Calculated properties

According to DFT-PBEsol, the (110) face of TiNiAl$_{2}$ [P4/mmm] (4.0-Å-thick slab) has a magnetic moment of 0.2 μB per atom. According to DFT-r2SCAN, Mg$_{4}$VO$_{5}$ [I4/m] (remark: not the ground state) has a magnetic moment of 0.3 μB per atom. According to DFT-PBEsol, the (11$\bar{2}$0) face of PdNi$_{5}$ [P$\bar{6}$m2] (5.1-Å-thick slab) has a magnetic moment of 0.7 μB per atom. According to DFT-r2SCAN, Hf$_{2}$ZrFe$_{6}$Al$_{3}$ [Immm] (remark: doubtful: the cells may be in different spin or electronic states, so their differences needn't come from the stated change) has a magnetic moment of 1.0 μB per atom. At the DFT-r2SCAN level, the (110) face of Fe$_{3}$RhCo$_{2}$ [P4/mmm] (8.1-Å-thick slab) shows a magnetic moment of 2.3 μB per atom. According to DFT-r2SCAN, IrIn$_{2}$O$_{6}$ [P4$_{2}$/mnm] has a magnetic moment of 0.1 μB per atom. According to SOGGA, TiAu$_{2}$ [I4/mmm] has a magnetic moment of 0.1 μB per atom. According to MGGAC, PdCrO4 [I41md] has a magnetic moment of 0.3 μB per atom. At the DFT-r2SCAN level, the (11$\bar{2}$0) face of MnFe$_{2}$Co [P$\bar{6}$m2] (4.9-Å-thick slab) shows a magnetic moment of 2.9 μB per atom. According to DFT-r2SCAN, the (010) surface of La2NiRuO6 [P21/c] (5.6 Å film) has a magnetic moment of 0.4 μB per atom. According to DD-r²SCANH, Cs2KMoBr4Cl2 [I4/mmm] has a magnetic moment of 0.3 μB per atom. At the BEEF-vdW level, the (010) face of UAg$_{2}$Tl$_{2}$Se$_{4}$ [C2/m] (4.2-Å-thick slab) shows a magnetic moment of 0.2 μB per atom.